With rev-vdW-DF2, we obtain for an ordered monolayer of the phosphonic acid C12H27O3P (R-PO(OH)2 → RPO3H* + ½ H2, R = dodecyl) on bare (111)-oriented gold surface (packing density 4.58 molecules/nm², 1 per supercell) (remark: this kind of calculation missed its lab check; such changes were mostly too negative; without the herringbone reconstruction) a work-function modification Δϕ due to the coating of -1.18 eV.

With BEEF-vdW on rev-vdW-DF2 geometries, we obtain for an ordered monolayer of the thiol C18H38S (R-SH → RS* + ½ H2, R = octadecyl) on bare (110)-oriented molybdenum surface (packing density 3.58 molecules/nm², 1 per supercell) (remark: this kind of calculation missed its lab check; such changes were mostly too negative) a work-function modification Δϕ due to the coating of -1.47 eV.

With BEEF-vdW on rev-vdW-DF2 geometries, we obtain for an ordered monolayer of the carboxylic acid C13H26O2 (R-COOH → RCOO* + ½ H2, R = dodecyl) on bare (0001)-oriented cobalt surface (packing density 4.76 molecules/nm², 1 per supercell) (remark: this kind of calculation missed its lab check; such changes were mostly too negative) a work-function modification Δϕ due to the coating of -1.40 eV.

With rev-vdW-DF2, we obtain for an ordered monolayer of the phosphonic acid C2H7O3P (R-PO(OH)2 → RPO3H* + ½ H2, R = ethyl) on bare W(110) (3.54 molecules per nm², 1 per cell) (remark: this kind of calculation missed its lab check; such changes were mostly too negative) a work-function modification Δϕ due to the coating of -2.09 eV.

Calculations on an ordered monolayer of the aminosilane C15H35NSi (O-H* + R-SiMe2(NMe2) → O-SiMe2R* + HNMe2, R = undecyl) on OH-terminated α-Al2O3(0001) with a bridging OH density of 15.3 nm⁻² (packing density 2.04 molecules/nm², 2 per supercell) with BEEF-vdW on rev-vdW-DF2 geometries (remark: this kind of calculation missed its lab check; such changes were mostly too negative) yield a ΔΦ (vacuum level shift, no band bending) of 0.30 eV.

Calculations on an ordered monolayer of the alkyne C6H10 (Si-H* + R-C≡CH → Si-CH=CHR*, R = butyl) on Si(111) surface whose outermost atoms are each bonded to one terminal H (packing density 5.21 molecules/nm², 2 per supercell) with r2SCAN+rVV10 on rev-vdW-DF2 geometries (remark: this kind of calculation missed its lab check; such changes were mostly too negative) yield a ΔΦ (vacuum level shift, no band bending) of -1.16 eV.

With optB88-vdW on rev-vdW-DF2 geometries, we obtain for an ordered monolayer of the thiol C12H23F3S (R-SH → RS* + H*, R = 12,12,12-trifluorododecyl, H* on a surface anion) on TiO2(101) (anatase, clean surface) (packing density 3.45 molecules/nm², 2 per supercell) (remark: this kind of calculation missed its lab check; such changes were mostly too negative; protons moved, so the layer isn't quite the equation's product) a ΔΦ (vacuum level shift, no band bending) of -0.37 eV.

Calculations on an ordered monolayer of the alkyne C6H10 (R-C≡CH → RCC* + ½ H2, R = butyl) on uncoated TiN(100) substrate (packing density 4.48 molecules/nm², 2 per supercell) with BEEF-vdW on rev-vdW-DF2 geometries (remark: this kind of calculation missed its lab check; such changes were mostly too negative) yield a work-function modification Δϕ due to the coating of 0.99 eV.

With rev-vdW-DF2, we obtain for an ordered monolayer of the thiol C11H24OS (R-SH → RS* + ½ H2, R = 11-hydroxyundecyl) on bare (100)-oriented copper surface (packing density 3.94 molecules/nm², 1 per supercell) (remark: this kind of calculation missed its lab check; without the metal adatoms that real thiolates bind; such changes were mostly too negative) a work-function modification Δϕ due to the coating of -1.56 eV.

Calculations on an ordered monolayer of the phosphonic acid C4H11O3P (R-PO(OH)2 → RPO3H* + ½ H2, R = butyl) on bare Ru(0001) (3.17 molecules per nm², 1 per cell) with BEEF-vdW on rev-vdW-DF2 geometries (remark: this kind of calculation missed its lab check; such changes were mostly too negative) yield a work-function modification Δϕ due to the coating of -1.97 eV.

With r2SCAN+rVV10 on rev-vdW-DF2 geometries, we obtain for an ordered monolayer of the alcohol C18H38O (R-OH → RO* + H*, R = octadecyl, H* on a surface anion) on uncoated Cu2O(111) substrate (packing density 4.84 molecules/nm², 3 per supercell) (remark: this kind of calculation missed its lab check; such changes were mostly too negative; a non-stoichiometric surface may be more stable; not every molecule is bonded to the surface; protons moved, so the layer isn't quite the equation's product; includes a rearrangement of the surface) a ΔΦ (vacuum level shift, no band bending) of -2.08 eV.

With optB88-vdW on rev-vdW-DF2 geometries, we obtain for an ordered monolayer of the thiol C4H10S (R-SH → RS* + ½ H2, R = butyl) on bare Ag(111) (3.97 molecules per nm², 2 per cell) (remark: this kind of calculation missed its lab check; without the metal adatoms that real thiolates bind; such changes were mostly too negative; noisy by about 0.05 eV) a work-function modification Δϕ due to the coating of -0.54 eV.

With optB88-vdW on rev-vdW-DF2 geometries, we obtain for an ordered monolayer of the thiol C11H24S (R-SH → RS* + H*, R = undecyl, H* on a surface anion) on (001) face of bare monoclinic WO3 (packing density 3.69 molecules/nm², 2 per supercell) (remark: this kind of calculation missed its lab check; such changes were mostly too negative; protons moved, so the layer isn't quite the equation's product) a ΔΦ (vacuum level shift, no band bending) of -1.91 eV.

Calculations on an ordered monolayer of the thiol C2H6S (R-SH → RS* + H*, R = ethyl, H* on a surface anion) on (-111) face of bare monoclinic HfO2 (packing density 4.58 molecules/nm², 2 per supercell) with r2SCAN+rVV10 on rev-vdW-DF2 geometries (remark: this kind of calculation missed its lab check; such changes were mostly too negative; protons moved, so the layer isn't quite the equation's product) yield a ΔΦ (vacuum level shift, no band bending) of -0.93 eV.

With optB88-vdW on rev-vdW-DF2 geometries, we obtain for an ordered monolayer of the silanetriol C6H8O3Si (O-H* + R-Si(OH)3 → O-Si(OH)2R* + H2O, R = phenyl) on (0001)-oriented alpha-quartz SiO2 substrate with 9.7 geminal surface hydroxyls per nm² (packing density 4.87 molecules/nm², 2 per supercell) (remark: this kind of calculation missed its lab check; such changes were mostly too negative; the silanes aren't cross-linked; includes a rearrangement of the surface) a ΔΦ (vacuum level shift, no band bending) of -1.85 eV.